Simulation summary

According to HSE06+D3, beta-GaSe has a net magnetization of 0.00 μ_B/atom.

According to HSE, RbSnF3 [P6_3mc] has a net magnetization of 0.00 μ_B/atom.

At the r²SCAN level, Ga4(BO3)3F3 [P2] shows a net magnetization of 0.00 μ_B/atom.

According to r2SCAN+U, FeVO3F [Cc] has a net magnetization of 0.00 μ_B/atom.

At the r²SCAN level, Rb2CuF4 [I4/mmm] shows a net magnetization of 0.00 μ_B/atom.

According to r2SCAN+U, Ti9O11 [P1] has a net magnetization of 0.10 μ_B/atom.

According to GGA-PBE, tetragonal CrB [I4_1/amd] has a net magnetization of 0.00 μ_B/atom.

According to r2SCAN+U, PbMnF6 [R-3m] has a net magnetization of 0.00 μ_B/atom.

At the r²SCAN level, MgZn2AlN3 [P2/m] shows a net magnetization of 0.00 μ_B/atom.

According to r²SCAN, YbZnSn [P6_3mc] has a net magnetization of 0.00 μ_B/atom.

According to GGA-PBE, K2MnBr6 [Fm-3m] has a net magnetization of 0.00 μ_B/atom.

At the r²SCAN level, KLiMn2As2 [P4/nmm] shows a net magnetization of 0.00 μ_B/atom.